Within rev-vdW-DF2, Re_4 on fully CH₃-terminated Si(111) (one CH₃ on each top Si atom) (lowest form found, unreacted with the surface) (remark: the same calculation in r2SCAN+rVV10 missed its lab check; may include a change of the surface itself) is found to have an energy per atom above the bulk-metal reference of 4.45 eV and an Eb = (E_slab + n E_atom − E_cluster/slab)/n of 3.64 eV.